{"formula": "InGa3Al4As8 (indium gallium aluminum arsenide)", "sg": "#5", "case": "external pressure of 4.5 GPa", "xc": "PBEsol", "volume [Å³ per atom]": 22.3}
{"formula": "Mg-Ir-Li compound MgIrLi2", "sg": "#139", "xc": "PBEsol", "elastic constant C11 [GPa]": 80.52, "elastic constant C12 [GPa]": 98.07, "elastic constant C13 [GPa]": 51.33, "elastic constant C33 [GPa]": 64.19, "elastic constant C44 [GPa]": 38.27}
{"formula": "C16H10ZnN4O2", "sg": "#2", "xc": "r2SCAN+D3(BJ)", "calculated smallest direct gap [eV]": 2.659}
{"formula": "Sc2Cu6Ge", "sg": "C2/m", "xc": "SevenNet-0 (machine-learned potential)", "remark": "doubtful: it relaxed to a cell whose proportions differ from the given one's by over 8%", "volume [Å³ per atom]": 14.6}
{"formula": "GaB2N2P", "sg": "P3m1", "xc": "PET-OMAD-S (machine-learned potential)", "elastic constant C44 [GPa]": 109.5, "Poisson's ratio (Hill average)": 0.285, "longitudinal speed of sound in a polycrystal [km/s]": 8.898, "transverse speed of sound in a polycrystal [km/s]": 4.876, "elastic Debye temperature [K]": 760.1}
{"formula": "V4AuAlB2", "sg": "P-6m2", "case": "on the lattice of V4AuAlC2", "xc": "MACE-MPA-0 (machine-learned potential)", "shear modulus (Hill average) [GPa]": 54.49, "Young's modulus (Hill average) [GPa]": 147.4, "elastic constant C11 [GPa]": 202.7, "elastic constant C12 [GPa]": 132.7, "elastic constant C13 [GPa]": 142.7, "elastic constant C33 [GPa]": 280.8}
{"formula": "Sc2ZnSb4 (scandium zinc antimonide)", "sg": "#115", "case": "+0.8% isotropic strain within the (001) plane", "xc": "vdW-DF2", "volume [Å³ per atom]": 27.5}
{"formula": "Mn-Fe-Pt compound Mn3Fe2Pt", "sg": "#156", "xc": "PBEsol+DMFT", "remark": "not the ground state", "largest lasting moment of a d shell in the paramagnet [μB]": 3.641, "largest instantaneous moment of a d shell [μB]": 3.779}